Task: estimate the HSE result for cubic PbZrO3 in Pm-3m.
Answer: theoretical band gap 3.48 eV

Q: What does r²SCAN give for a sheet of VSnS4 (vanadium tin sulfide)?
A: The theoretical band gap is 0.00 eV.